Simulation summary

crystal & symmetry & system & method & remark & highest zone-center phonon [cm⁻¹] \\
\hline
Sc$_{4}$P$_{3}$S & Cmmm, orthorhombic & - & HSE & without LO-TO splitting & 355 \\
SnPb$_{3}$S$_{4}$ & R$\bar{3}$m, rhombohedral & under 4 GPa pressure & r²SCAN & without LO-TO splitting & 253 \\
Br3F & Cmc21 & - & HSE06+D3 & without LO-TO splitting & 535 \\
Ba3In2As3P & C2 & at 4 GPa & HSE & without LO-TO splitting & 330 \\